Q: What does G0W0@ωB97X-D3(BJ)//ωB97X-D3(BJ) give for gaseous RhOCl2 (name: dichlorooxorhodium) (remark: not checked against measurements)?
A: The EB of occupied level 1 (numbered from the HOMO, degenerate levels grouped) is 10.6 eV, the EB of occupied level 2 (numbered from the HOMO, degenerate levels grouped) is 10.8 eV, the EB of occupied level 3 (numbered from the HOMO, degenerate levels grouped) is 10.9 eV, the EB of occupied level 4 (numbered from the HOMO, degenerate levels grouped) is 10.9 eV, the EB of occupied level 5 (numbered from the HOMO, degenerate levels grouped) is 11.1 eV and the EB of occupied level 6 (numbered from the HOMO, degenerate levels grouped) is 12.0 eV.

Q: What does G0W0@ωB97X-D3(BJ)//ωB97X-D3(BJ) give for gaseous CHF2CHF2 (name: 1,1,2,2-tetrafluoroethane)?
A: The EB of occupied level 1 (numbered from the HOMO, degenerate levels grouped) is 13.2 eV, the EB of occupied level 2 (numbered from the HOMO, degenerate levels grouped) is 15.1 eV, the EB of occupied level 3 (numbered from the HOMO, degenerate levels grouped) is 15.4 eV, the EB of occupied level 4 (numbered from the HOMO, degenerate levels grouped) is 15.8 eV, the EB of occupied level 5 (numbered from the HOMO, degenerate levels grouped) is 15.9 eV and the EB of occupied level 6 (numbered from the HOMO, degenerate levels grouped) is 16.4 eV.